Computed values

Formula & Space group & System & Method & Remark & Result \\
\hline
Heusler Ni$_2$HfAl & No. 225 & r2SCAN structure & r2SCAN + Boltzmann transport with a constant mean free path & this method missed its lab check; the mean Hall coefficient's sign depends on the scattering that is assumed; the bands' parts of the mean Hall coefficient nearly cancel, so unequal scattering could change even its sign & low-field ordinary Hall constant at 295 K (positive if hole-like) 0.102 ×10⁻¹⁰ m³/C \\
cubic NaPd$_3$O$_4$ & No. 223 & r2SCAN structure & r2SCAN + Boltzmann transport with a constant relaxation time & this method missed its lab check on Hall coefficients for a constant mean free path & low-field ordinary Hall constant at 295 K (positive if hole-like) 2.09 ×10⁻¹⁰ m³/C \\
Ca2Ni12As7 & P-6 & r2SCAN structure & HSE06 + Boltzmann transport with a constant relaxation time & the same calculation in r2SCAN missed its lab check on Hall coefficients for a constant mean free path; the mean Hall coefficient's sign depends on the scattering that is assumed; so anisotropic that a polycrystal's value can lie far from the mean & normal Hall coefficient at 295 K (low field along a, negative for n-type conduction) 1.54 ×10⁻¹⁰ m³/C; 295 K low-field ordinary Hall coefficient (B along c, electrons negative, holes positive) -4.44 ×10⁻¹⁰ m³/C; ordinary ⟨R$_H$⟩ (295 K, B → 0, orientation average) -0.454 ×10⁻¹⁰ m³/C \\
tetragonal Zr$_2$Cd & No. 139 & r2SCAN structure & HSE06 + Boltzmann transport with a constant relaxation time & the same calculation in r2SCAN missed its lab check on Hall coefficients for a constant mean free path; a component's sign depends on the scattering that is assumed & normal Hall coefficient at 295 K (low field along a, negative for n-type conduction) 8.62 ×10⁻¹⁰ m³/C; 295 K low-field ordinary Hall coefficient (B along c, electrons negative, holes positive) -1.34 ×10⁻¹⁰ m³/C; ordinary ⟨R$_H$⟩ (295 K, B → 0, orientation average) 5.30 ×10⁻¹⁰ m³/C \\
tetragonal SrCu$_2$Ge$_2$ & No. 139 & r2SCAN structure & r2SCAN with spin–orbit coupling + Boltzmann transport with a constant mean free path & the same calculation in r2SCAN missed its lab check & normal Hall coefficient at 295 K (low field along a, negative for n-type conduction) 1.21 ×10⁻¹⁰ m³/C; 295 K low-field ordinary Hall coefficient (B along c, electrons negative, holes positive) -0.523 ×10⁻¹⁰ m³/C; ordinary ⟨R$_H$⟩ (295 K, B → 0, orientation average) 0.630 ×10⁻¹⁰ m³/C \\
monoclinic Bi$_7$Cu$_4$S$_{12}$ & No. 12 & r2SCAN structure, axes b < c < a & PBEsol + Boltzmann transport with a constant mean free path & the same calculation in r2SCAN missed its lab check; a component's sign depends on the scattering that is assumed; so anisotropic that a polycrystal's value can lie far from the mean & ordinary ⟨R$_H$⟩ (295 K, B → 0, orientation average) -52.8 ×10⁻¹⁰ m³/C \\
orthorhombic V$_2$B$_3$ & No. 63 & r2SCAN structure, axes c < a < b & r2SCAN + Boltzmann transport with a constant mean free path & this method missed its lab check; the mean Hall coefficient's sign depends on the scattering that is assumed & normal Hall coefficient at 295 K (low field along a, negative for n-type conduction) 0.191 ×10⁻¹⁰ m³/C; normal Hall coefficient at 295 K (low field along b, negative for n-type conduction) 0.729 ×10⁻¹⁰ m³/C; 295 K low-field ordinary Hall coefficient (B along c, electrons negative, holes positive) 1.49 ×10⁻¹⁰ m³/C; ordinary ⟨R$_H$⟩ (295 K, B → 0, orientation average) 0.803 ×10⁻¹⁰ m³/C \\
triclinic iridium ditelluride & - & r2SCAN structure, axes a < b < c & PBEsol + Boltzmann transport with a constant relaxation time & the same calculation in r2SCAN missed its lab check on Hall coefficients for a constant mean free path; without dispersion, so weakly bound layers or chains may lie too far apart; the mean Hall coefficient's sign depends on the scattering that is assumed; so anisotropic that a polycrystal's value can lie far from the mean & ordinary ⟨R$_H$⟩ (295 K, B → 0, orientation average) -0.434 ×10⁻¹⁰ m³/C \\
tetragonal Rh$_3$P$_2$ & No. 115 & r2SCAN structure & HSE06 + Boltzmann transport with a constant mean free path & the same calculation in r2SCAN missed its lab check; the lattice has imaginary phonons at 295 K in one or more functionals & normal Hall coefficient at 295 K (low field along a, negative for n-type conduction) 1.26 ×10⁻¹⁰ m³/C; 295 K low-field ordinary Hall coefficient (B along c, electrons negative, holes positive) -1.26 ×10⁻¹⁰ m³/C; ordinary ⟨R$_H$⟩ (295 K, B → 0, orientation average) 0.420 ×10⁻¹⁰ m³/C \\
Ti2Ni-type Hf$_2$Rh & - & r2SCAN structure & r2SCAN with spin–orbit coupling + Boltzmann transport with a constant relaxation time & the same calculation in r2SCAN missed its lab check on Hall coefficients for a constant mean free path; the mean Hall coefficient's sign depends on the scattering that is assumed; may not be converged & low-field ordinary Hall constant at 295 K (positive if hole-like) 3.66 ×10⁻¹⁰ m³/C \\
MoP2 & Cmc21 & r2SCAN structure, axes a < c < b & PBEsol + Boltzmann transport with a constant mean free path & the same calculation in r2SCAN missed its lab check; a component's sign depends on the scattering that is assumed; so anisotropic that a polycrystal's value can lie far from the mean & normal Hall coefficient at 295 K (low field along a, negative for n-type conduction) -12.9 ×10⁻¹⁰ m³/C; normal Hall coefficient at 295 K (low field along b, negative for n-type conduction) 6.32 ×10⁻¹⁰ m³/C; 295 K low-field ordinary Hall coefficient (B along c, electrons negative, holes positive) -19.6 ×10⁻¹⁰ m³/C; ordinary ⟨R$_H$⟩ (295 K, B → 0, orientation average) -8.73 ×10⁻¹⁰ m³/C \\
hexagonal Mg$_3$In & No. 194 & r2SCAN structure & PBEsol + Boltzmann transport with a constant mean free path & the same calculation in r2SCAN missed its lab check; the mean Hall coefficient's sign depends on the scattering that is assumed & normal Hall coefficient at 295 K (low field along a, negative for n-type conduction) -1.19 ×10⁻¹⁰ m³/C; 295 K low-field ordinary Hall coefficient (B along c, electrons negative, holes positive) -3.34 ×10⁻¹⁰ m³/C; ordinary ⟨R$_H$⟩ (295 K, B → 0, orientation average) -1.91 ×10⁻¹⁰ m³/C \\
hexagonal Nb$_7$Ru$_6$B$_8$ & No. 175 & r2SCAN structure & r2SCAN + Boltzmann transport with a constant relaxation time & this method missed its lab check on Hall coefficients for a constant mean free path; a component's sign depends on the scattering that is assumed; so anisotropic that a polycrystal's value can lie far from the mean & normal Hall coefficient at 295 K (low field along a, negative for n-type conduction) -1.79 ×10⁻¹⁰ m³/C; 295 K low-field ordinary Hall coefficient (B along c, electrons negative, holes positive) -42.3 ×10⁻¹⁰ m³/C; ordinary ⟨R$_H$⟩ (295 K, B → 0, orientation average) -15.3 ×10⁻¹⁰ m³/C \\
cubic YHg & No. 221 & - & r2SCAN + Boltzmann transport with electron-phonon scattering & this method missed its lab check on Hall coefficients for a constant mean free path; the functionals disagree on the Hall coefficient's sign & low-field ordinary Hall constant at 295 K (positive if hole-like) -0.806 ×10⁻¹⁰ m³/C; μ$_{Hall}$ (T = 295 K, e-ph scattering only) 2.4 cm² V⁻¹ s⁻¹ \\
orthorhombic TaNiGe & No. 62 & r2SCAN structure, axes b < a < c & LAK + Boltzmann transport with a constant relaxation time & the same calculation in r2SCAN missed its lab check on Hall coefficients for a constant mean free path; a component's sign depends on the scattering that is assumed & normal Hall coefficient at 295 K (low field along a, negative for n-type conduction) 2.79 ×10⁻¹⁰ m³/C; normal Hall coefficient at 295 K (low field along b, negative for n-type conduction) 2.11 ×10⁻¹⁰ m³/C; 295 K low-field ordinary Hall coefficient (B along c, electrons negative, holes positive) -0.116 ×10⁻¹⁰ m³/C; ordinary ⟨R$_H$⟩ (295 K, B → 0, orientation average) 1.60 ×10⁻¹⁰ m³/C \\
NiAs-type IrSn & - & r2SCAN structure & r2SCAN + Boltzmann transport with a constant mean free path & this method missed its lab check; a component's sign depends on the scattering that is assumed & normal Hall coefficient at 295 K (low field along a, negative for n-type conduction) -0.810 ×10⁻¹⁰ m³/C; 295 K low-field ordinary Hall coefficient (B along c, electrons negative, holes positive) -0.849 ×10⁻¹⁰ m³/C; ordinary ⟨R$_H$⟩ (295 K, B → 0, orientation average) -0.823 ×10⁻¹⁰ m³/C \\